First-principles data

Ag2Cu2Al (Imm2) / PBEsol / volume 14.2 Å³/atom
GaBiSe2 (No. 166) / LDA / shear modulus (Hill average) 32.37 GPa / Young's modulus (Hill average) 79.47 GPa / elastic constant C11 92.06 GPa / elastic constant C12 21.90 GPa / elastic constant C13 35.35 GPa / elastic constant C33 69.20 GPa